First-principles data

According to r²SCAN+rVV10, HfCl4 adsorbed on a full inhibitor layer of butanethiol (bound by BuSH + NH2* → C4H9S* + NH3; 3.8 per nm²), less one molecule per cell, on aminated monoclinic HfO2(001) with 3.8 × 10¹⁴ cm⁻² bridging NH2 and 3.8 × 10¹⁴ cm⁻² bridging OH (A = 1.06 nm² per cell) (remark: the slab has a lower form) has a d_min(Cl_molecule–Hf_surface) of 2.79 angstrom, a closest Hf···S contact, Hf of the molecule to S of an inhibitor of 2.68 angstrom, a d_min(Hf_molecule–O_surface) of 2.19 angstrom, a precursor Hf height above the top non-hydrogen atom of the undisturbed layer of -2.3 angstrom and a total Bader charge of the adsorbed molecule of -0.12 e.